Q: What does ωB97M-V//ωB97X-D3(BJ) give for the gas-phase dissociation ZnMe(iPr) → ZnMe + iPr (remark: not checked against measurements)?
A: The bond strength (BDE, 0 K) is 2.65 eV.

Task: estimate the PBE0-D3(BJ)//ωB97X-D3(BJ) result for the gas-phase dissociation MeCpH → C6H7 (SMILES [CH2]C1=CC=CC1) + H (parent molecule: 1-methylcyclopentadiene) (remark: not checked against measurements).
Answer: bond strength (BDE, 0 K) 3.28 eV

Q: What does PBE0-D3(BJ)//ωB97X-D3(BJ) give for the gas-phase dissociation EtCOOH → CH3CHC(O)OH + H (parent molecule: propionic acid) (remark: not checked against measurements)?
A: The bond strength (BDE, 0 K) is 3.76 eV.

Task: estimate the CCSD(T)//ωB97X-D3(BJ) result for the gas-phase dissociation MePO3H2 → CH2P(O)(OH)2 + H (parent molecule: methylphosphonic acid) (remark: not checked against measurements).
Answer: bond strength (BDE, 0 K) 4.41 eV

Q: What does PBE0-D3(BJ)//ωB97X-D3(BJ) give for the gas-phase dissociation TaF2(NH2) → TaF(NH2) + F (remark: not checked against measurements; a ground state's spin is unsure)?
A: The bond strength (BDE, 0 K) is 6.42 eV.

Task: estimate the r2SCAN-D4//ωB97X-D3(BJ) result for the unimolecular decomposition of SBr₂(g) to SBr(g) and Br(g) (remark: not checked against measurements).
Answer: bond strength (BDE, 0 K) 2.10 eV

Task: estimate the B2GP-PLYP-D3(BJ)//ωB97X-D3(BJ) result for the gas-phase dissociation MoF6 → MoF5 + F (remark: not checked against measurements).
Answer: bond strength (BDE, 0 K) 3.77 eV

Task: estimate the ωB97M-V//ωB97X-D3(BJ) result for the gas-phase dissociation Mg(NH2)(OiPr) → Mg(OiPr) + NH2 (remark: not checked against measurements).
Answer: bond strength (BDE, 0 K) 3.62 eV